When the recoil ejection of H from the surface of Si(110), with one H on each top Si atom, then modified (added HCl: 2.4 per nm²) (kick along the outward normal to the H atom, which has 1 H-Si bond to the surface and is outermost, 1.25 nm² cell at 0 K, one trajectory after a recoil of 4.033 eV) is calculated with r2SCAN molecular dynamics, the local moment μ_H (within atomic spheres, t = 2.03 fs) is 0.00 Bohr magnetons, the local moment μ_H (within atomic spheres, t = 4.58 fs) is 0.00 Bohr magnetons, the local moment μ_H (within atomic spheres, t = 8.29 fs) is 0.31 Bohr magnetons and the local moment μ_H (within atomic spheres, t = 13.4 fs) is 0.35 Bohr magnetons.